Calculated properties

Q: What does r2SCAN+rVV10 give for trigonal BaMg5Sb4 (barium magnesium antimonide) (P-3m1)?
A: The mean Bader atomic volume of barium is 29.1 Å^3, the mean Bader atomic volume of magnesium is 7.7 Å^3 and the mean Bader atomic volume of antimony is 55.5 Å^3.